First-principles data

Cu7Pd (space group Fm-3m) by DFT (r2SCAN) => computed band gap 0.00 eV
In (indium) (space group I4/mmm), +1.5% biaxial strain in the (100) plane by r2SCAN+SOC (remark: doubtful) => strain energy 2.930 meV per atom
Ca5O6V (space group C2/m), -2% uniaxial strain along [010] by PBEsol+DMFT (remark: not the ground state) => maximum long-time d-shell magnetic moment in the paramagnetic phase 2.934 Bohr magnetons, largest equal-time local magnetic moment of any d shell 3.003 Bohr magnetons
TeO3 (tellurium trioxide) (space group P6_322) by DFT (r2SCAN) (remark: without LO-TO splitting) => highest optical phonon frequency at Γ 814 cm-1
As2CaCd2 (space group P-3m1) by DFT (PBEsol) => K0 56 GPa
V2IrRh5 (space group I4/mmm) by DFT (PBEsol) => longitudinal wave velocity of the polycrystalline aggregate 6.603 km/s, polycrystalline transverse sound velocity 3.861 km/s, Debye temperature ΘD from the average sound velocity 537.9 K
AuGa2La (space group R-3m), +3% biaxial strain in the (0001) plane, other dimensions held by PET-MAD-S 1.6 (machine-learned potential) => lowest zone-center optical phonon frequency (negative if imaginary) 64.04 cm-1
TaPt (space group Cmcm) by PET-OMAD-S (machine-learned potential) => Hill-averaged shear modulus GH 57.85 GPa, E_Hill 160.8 GPa, Poisson's ratio (Hill) 0.390, longitudinal wave velocity of the polycrystalline aggregate 4.084 km/s, polycrystalline transverse sound velocity 1.734 km/s, Debye temperature ΘD from the average sound velocity 230.5 K
HgPb5Se6 (space group C2/m) by DFT (r2SCAN) => CBM effective mass 0.18 m₀
AgBa2Cu3O4 (space group C2/m), at 3 GPa by PET-OMat-S (machine-learned potential) (remark: without LO-TO splitting) => highest optical phonon frequency at Γ 618 cm-1
W2GaC (space group P63/mmc), at 4.5 GPa by DFT (PBEsol) => cell volume per atom 12.8 Å³/atom
Si2Sn (space group I-4m2), +2% biaxial strain in the (001) plane, other dimensions held by DFT (r2SCAN) => strain energy 9.931 meV per atom, mean biaxial stress (tension positive) 3.098 GPa
IrRbTe2 (space group P-3m1) by DFT (PBEsol) => K0 50 GPa
Ca4GaSn (space group P4/mmm) by DFT (r2SCAN) => formation enthalpy -0.49 eV atom⁻¹
B19 AuTi (space group Pmma), -3% biaxial strain in the (100) plane, other dimensions held by hybrid DFT (HSE06) => lowest zone-center optical phonon frequency (negative if imaginary) 85.12 cm-1
tetragonal cesium strontium chloride by ωB97X => cell volume per atom 35.5 Å³/atom